r2SCAN ΔSCF on r2SCAN+rVV10 geometries gives an O atom (in ClMoO2; bonded to Mo) of the adsorbed product of the step N-H* + MoO2Cl2 → N-MoO2Cl* + HCl on (10$\bar{1}$0) surface of GaN with one NH$_{2}$ group bound to each outermost gallium atom and one hydrogen atom to each outermost nitrogen atom (coverage 1.01 per nm²) (remark: not checked against measurements; the product may have lower forms) an initial-state component of the O 1s binding energy shift with respect to O bound to Mo in gaseous MoO$_{2}$Cl$_{2}$ of -2.15 eV.
r2SCAN+rVV10 predicts that the reaction Si3H8(g) → SiH(SiH3)2* + H* (dissociative adsorption) at two top atoms that surface each other across a trough (bare Si and bare Si) on H/Si(110) surface, H-covered everywhere but the reaction site (1.25 nm² cell) (remark: the saddle may be that of another motion) has a TS distance between the two Si atoms that become bonded of 3.48 Å, a d(H–Si) at the TS (bond formed) of 1.71 Å, a TS bond length of the Si–H bond that is cleaved of 1.63 Å and a lower bound on ν$_{imag}$ at the transition state of 49 1/cm.
transition-state theory on optB88-vdW//r2SCAN+rVV10 predicts that the reaction O-[C3H9Si]* + Mo(NMe2)4 → O-Mo(NMe2)3* + [C3H9Si]NMe2 (Mo(NMe2)4 = tetrakis(dimethylamido)molybdenum) at a full inhibitor layer of (dimethylamino)trimethylsilane (bound by SiMe3(NMe2) + H* → SiC3H9* + C2H7N; 2.8 per nm²), less one molecule per cell, on OH-terminated amorphous SiO$_{2}$ (4.1 OH nm⁻²) (1.45 nm² cell, gas at 10 Pa) (remark: not checked against measurements; from a constrained structure, not a true saddle; one patch of a glass that a learned potential made; the separated products may be too high; the slab has a lower form; with estimated vibrations) has a log10 of the net rate per site in s⁻¹ at 150 °C, ignoring competing reactions of -24.2, a log10 of the net rate per site in s⁻¹ at 250 °C, ignoring competing reactions of -20.6 and a log10 of the net rate per site in s⁻¹ at 350 °C, ignoring competing reactions of -18.0.
rev-vdW-DF2 gives Ru(cymene)(chd) adsorbed on Ru(10-15) (chd: 1,3-cyclohexadiene, cymene: p-cymene) a zero-point energy change on adsorption (ΔZPE) of -0.18 eV, a q$_{ads}$ (Bader) of -0.77 e, a ΔWF on adsorption, 1.69 nm² per adsorbate of -0.98 eV and a highest-frequency harmonic mode of the adsorbate of 3045 1/cm.